Calculated properties

LiBiPd2O4 in P4/nmm
functional: DFT-r2SCAN
E_form: -1.15 eV/atom